Computed values

Compound  Space group  Theory  Result
GaV4N2S  P-6m2  r2SCAN meta-GGA  mean Bader basin volume (Ga) 20.0 Å³; mean Bader basin volume (V) 9.2 Å³; mean Bader basin volume (N) 10.4 Å³; mean Bader basin volume (S) 17.5 Å³
SeF  P1  r2SCAN+rVV10 shifted to the HSE06 gap  refractive index at 589 nm (at 21° from c) 2.15; refractive index at 589 nm (at 29° from b) 2.20; refractive index at 589 nm (at 5° from a) 3.36
C6H9IS3  P-1  r2SCAN+rVV10  distance to the next valence band 0.00 eV
palladium fluoride (PdF4)  P2/c  r2SCAN+rVV10  nearest neighbours (Pd–F) 1.85 Å
rubidium copper sulfide (RbCuS)  Pnma  r2SCAN+SOC  valence spin splitting 0.00 meV; valence spin splitting coefficient α 0.00 eV Å; conduction spin splitting 0.00 meV; conduction spin splitting coefficient α 0.00 eV Å
La6SiAs2Se3  C2/m  r2SCAN+rVV10  electrons per atom (filled shells, La 5d) 2.0; electrons per atom (filled shells, La 4f) 0.2; band centre from the Fermi level (filled shells, La 4f) -2.18 eV; electrons per atom (filled shells, Si 3p) 3.0; band centre from the Fermi level (filled shells, Si 3p) -1.29 eV; electrons per atom (filled shells, As 4s) 1.5
V2IrPt8 intermetallic  C2/m  r2SCAN meta-GGA  states at the Fermi level 0.93 per eV per atom
niobium tungsten boride (NbWB)  Cmcm  r2SCAN meta-GGA  energy of formation -0.55 eV per atom